Calculated properties

Ag3WO3F3 (space group R3)
functional: r2SCAN
tungsten electric field gradient (Vzz): 21.1 ×10²¹ V/m²
(Vxx − Vyy)/Vzz at the W site: 0.00
oxygen electric field gradient (Vzz): 0.51 ×10²¹ V/m²
(Vxx − Vyy)/Vzz at the O site: 0.99
magnitude of the O quadrupole coupling constant: 0.317 MHz
highest O NQR frequency: 0.084 MHz

Y6SnAs2Se3 (space group C2/m)
functional: r2SCAN+rVV10
absorption cross section per particle volume (C_abs/V) for a small sphere immersed in water, 400 to 700 nm: 14 μm²/μm³
absorption cross section per particle volume (C_abs/V) for a small sphere immersed in water, 700 to 1350 nm: 14 μm²/μm³

Rb2Ce2PuS6 (space group C2/m)
functional: r2SCAN+rVV10
Pu–S nearest-neighbor distance: 2.77 Å
Ce–S nearest-neighbor distance: 2.79 Å
Rb–S nearest-neighbor distance: 3.36 Å

GeO2 (space group I-42d)
functional: r2SCAN
ab-plane hole mass: 5.8 m0
c-axis hole effective mass: 4.5 m0